Ti3TaGa2C2 (P3m1) / r2SCAN meta-GGA / formation energy -0.8 eV atom⁻¹
Bi$_{12}$CaPd$_{4}$ (Im$\bar{3}$, No. 204) / r²SCAN+rVV10 / DOS at the Fermi level (SOC included) 0.42 per eV per atom